{"formula": "hexagonal Li3As", "sg": "P63/mmc", "case": "in the unit cell of Li3Sb", "xc": "PBE", "min. optical phonon freq. at Γ (imag. as negative) [1/cm]": 65.12}
{"formula": "orthorhombic Sn2GePb5", "sg": "Pmm2", "case": "biaxially strained by +1% in the (001) plane", "xc": "PBEsol", "average volume per atom [Å^3/atom]": 37.0}